Cr2TaNbO8 (space group Imm2) was studied in PBE+rVV10L+U (remark: doubtful: it includes the strain energy of another functional's geometry), where its enthalpy of mixing ΔH_mix from the I41md end members CrTaO4 and CrNbO4 equals 0.205 meV per atom.